First-principles data

crystal & space group & case & functional & remark & result \\
\hline
TiPS3 & R-3 & - & r2SCAN+rVV10 & - & density of states within about 0.2 eV of the Fermi level 0.244 states/eV per atom; spin polarisation near the Fermi level -38.42 %; largest spin moment on one atom 0.848 μB \\
Ni3CoGe2Si2 & Pm & fixed CoPt3Ge2Si2 cell & PW91 & - & density of states within about 0.2 eV of the Fermi level 0.402 states/eV per atom \\
Ge2Ga2Te5 & P-3m1 & - & DFT (LDA) & doubtful & density of states within about 0.2 eV of the Fermi level 0.364 states/eV per atom \\
HfAl intermetallic & P-6m2 & [1-100] axis strained uniaxially by +2% & vdW-DF-cx & - & density of states within about 0.2 eV of the Fermi level 1.078 states/eV per atom; mean Fermi velocity 3.759 10⁵ m/s; energy relative to the unstrained cell 1.542 meV/atom; uniaxial stress, positive in tension 1.467 GPa \\
BaZrAu4Al4 & P4mm & - & revPBE & - & density of states within about 0.2 eV of the Fermi level 0.508 states/eV per atom \\
tantalum chromium silicide TaCr3Si4 & R3 & [0001] axis strained uniaxially by +3% & DFT-PBE & - & density of states within about 0.2 eV of the Fermi level 0.902 states/eV per atom \\
zirconium tungsten vanadium carbide ZrWVC3 & P3m1 & - & revPBE & - & density of states within about 0.2 eV of the Fermi level 0.469 states/eV per atom \\
Pt3IrAl4 & R3 & -1% uniaxial strain along [0001] & revPBE & - & density of states within about 0.2 eV of the Fermi level 0.439 states/eV per atom \\
lithium beryllium tin germanide LiBe2SnGe & P4/nmm & fixed LiBe2PbGe cell & DFT-PBEsol & doubtful & density of states within about 0.2 eV of the Fermi level 0.172 states/eV per atom \\
hafnium tantalum niobium carbide HfTaNb2C4 & Cmmm & external pressure of 3 GPa & DFT-PBE & - & density of states within about 0.2 eV of the Fermi level 0.328 states/eV per atom \\
molybdenum titanium niobium nitride MoTi2NbN4 & P2/m & - & DFT-r2SCAN & - & density of states within about 0.2 eV of the Fermi level 0.434 states/eV per atom \\
PdPt3Si4 & Amm2 & - & DFT-PBE & - & density of states within about 0.2 eV of the Fermi level 0.146 states/eV per atom \\
WReSSe3 & - & sheet & DFT-PBEsol & - & density of states within about 0.2 eV of the Fermi level 0.402 states/eV per atom \\
Fe3C2 & I4/mmm & +1.5% biaxial strain in the (001) plane, other dimensions held & DFT-PBE & - & density of states within about 0.2 eV of the Fermi level 1.002 states/eV per atom; spin polarisation near the Fermi level -43.44 %; largest spin moment on one atom 2.131 μB; mean in-plane stress, positive in tension 7.332 GPa \\
NiAgSn8 intermetallic & C222 & - & WC & - & density of states within about 0.2 eV of the Fermi level 0.403 states/eV per atom \\
CrWP2Br2 & P-6m2 & fixed WMoP2Br2 cell & rev-vdW-DF2 & - & density of states within about 0.2 eV of the Fermi level 1.022 states/eV per atom; spin polarisation near the Fermi level 19.07 %; largest spin moment on one atom 2.140 μB \\
HfZr & Cmmm & at 4.5 GPa & DFT-PBE & - & density of states within about 0.2 eV of the Fermi level 1.551 states/eV per atom; mean Fermi velocity 3.681 10⁵ m/s \\
MnFeNi6 intermetallic & P4/mmm & - & DFT-r2SCAN & - & density of states within about 0.2 eV of the Fermi level 0.469 states/eV per atom; spin polarisation near the Fermi level -37.64 %; largest spin moment on one atom 3.690 μB \\
fluorite-type Sn2Pt & Fm-3m & - & WC & - & density of states within about 0.2 eV of the Fermi level 0.357 states/eV per atom; mean Fermi velocity 8.769 10⁵ m/s \\
In4N3As & Pmm2 & - & r2SCAN+D3(BJ) & - & density of states within about 0.2 eV of the Fermi level 0.083 states/eV per atom \\
TaAl intermetallic & P-6m2 & - & DFT-PBEsol & - & density of states within about 0.2 eV of the Fermi level 0.490 states/eV per atom; energy relative to the C2/m structure -64.72 meV/atom \\
Ti4C3N & R-3m & -0.75% biaxial strain in the (0001) plane & AM05 & - & density of states within about 0.2 eV of the Fermi level 0.211 states/eV per atom; energy relative to the unstrained cell 2.204 meV/atom; mean in-plane stress, positive in tension -4.667 GPa \\
calcite-type VBO3 & R-3c & - & DFT-PBEsol & - & density of states within about 0.2 eV of the Fermi level 0.409 states/eV per atom; spin polarisation near the Fermi level 100 %; largest spin moment on one atom 1.552 μB \\
HfTaNbC3 & I4mm & - & DFT-PBE & - & density of states within about 0.2 eV of the Fermi level 0.310 states/eV per atom \\